Calculated properties

| compound | system | method | remark | result |
|---|---|---|---|---|
| fluorine-modified NiSi(010) (initially bare, 28.3 adsorbed F/nm², Pnma indexing with b as the smallest lattice constant) | simulation cell with a 1.13 nm² cross-section parallel to the surface | r²SCAN+rVV10 | a rebuilt layer, which a real surface needn't reach; the starting surface has a lower form | Bader charge state (average net charge) of newly added F attached to 1 Si -0.85 e; average F-Si distance for added F with 1 bonded Si neighbors 1.575 Å |
| a-InGaZnO4 at a low density of 5.24 g/cm³ | O atom (neighbours Ga at 1.98 Å (which has 5 O), Ga at 2.05 Å (4 O), In at 2.08 Å (3 O); 2.33 Å from the defect) at an O vacancy with one H 2.5 Å away (charge 0; as H on metal; the missing O was bonded to 1 In, 1 Ga and 1 Zn; the metals nearest to the vacant site are In at 2.0 Å, Zn at 2.2 Å, In at 2.6 Å, Ga at 3.1 Å and Zn at 3.1 Å) | HSE06 on r²SCAN geometries | a learned potential made the glass; this form is never the stable one in HSE06 | integrated s spin density within the atom's PAW sphere 0.003 electrons; p-projected spin density integrated over the atomic PAW sphere 0.061 electrons |